DFT results

## Pt4Pd5Ge4 (I4/m), (101) surface, 11.1 Å film
HISS results
remark: doubtful: it includes the strain energy of another functional's geometry
surface energy per unit area: 1.36 J/m2

## V₅Ru₆Zn (#65)
PET-MAD-S 1.6 (machine-learned potential) results
average volume per atom: 13.4 Å³ per atom

## TlHClBr (0 1 0) (#8), 15.0-Å-thick slab
DFT (LDA) results
CBM depth below vacuum: 3.00 eV

## 6R-tantalum disulfide (#160), iodine atom occupying a sulfur lattice site (site 1 of 4), 2.78% I substitution
hybrid DFT (HSE06) results
remark: doubtful: the cells may differ in a second way, such as a distortion that only some of them made, so their differences needn't come from the stated change
DOS near E_F (about ±0.4 eV): 0.334 states/eV per atom

## SrAuAg (#187)
DFT-PBEsol results
E_form: -0.48 eV per atom

## MgGa₁₂ (#204)
DFT (r2SCAN) results
frequency of the lowest Γ-point optical mode (negative values denote imaginary frequencies): 35.60 1/cm

## HfPt₂, slab cut parallel to the (101) plane, t_film ≈ 13 Å, surface ∥ parent {301}_tet
DFT (r2SCAN) results
electron work function: 4.82 eV

## TaPd (#129), antimony atom occupying a tantalum lattice site, sublattice concentration 1/16
r2SCAN+SOC results
DOS near E_F (about ±0.4 eV): 0.502 states/eV per atom

## CaNbIr2Al (I-4m2), (100) surface, 4.1 Å film
SG4 results
remark: doubtful: it includes the strain energy of another functional's geometry
surface energy per unit area: 1.76 J/m2

## Sc₇CBr₁₂ (#146), sulfur atom occupying a bromine lattice site (site 3 of 4), sublattice concentration 1/24
hybrid DFT (HSE06) results
remark: doubtful: the cells may be in different spin or electronic states, so their differences needn't come from the stated change
energy of substitution: -0.01 eV

## LaPtI (P-3m1)
LDA+SOC results
calculated lowest direct bandgap: 1.085 eV

## Rb₆Zn₃PTe₅ (#1), pair in the middle configuration
r2SCAN+D3(BJ) results
remark: doubtful: it includes the strain energy of another functional's geometry
pair interaction energy (negative = attractive): -0.012 eV